MnP-type nickel monosilicide (001) (space group Pnma, No. 62), 11.0 Å thick by PBEsol -> mean nearest-neighbor separation 2.259 Å, film thickness measured between the outermost atomic centers 9.519 Å, shortest interatomic distance 2.222 Å
MnNiAl$_2$ (110) (space group P4/mmm, No. 123), 5.9 Å thick by PBE -> mean nearest-neighbor separation 2.486 Å, film thickness measured between the outermost atomic centers 4.174 Å, shortest interatomic distance 2.422 Å
BaFe$_2$PAs (100) (space group I4mm, No. 107), 3.8 Å thick by PBEsol (remark: doubtful) -> mean nearest-neighbor separation 2.386 Å, film thickness measured between the outermost atomic centers 3.095 Å, shortest interatomic distance 2.103 Å
In$_2$PSb (11$\bar{2}$0) (space group R3m, No. 160), 4.4 Å thick by PBE -> mean nearest-neighbor separation 2.603 Å, film thickness measured between the outermost atomic centers 3.204 Å, shortest interatomic distance 2.522 Å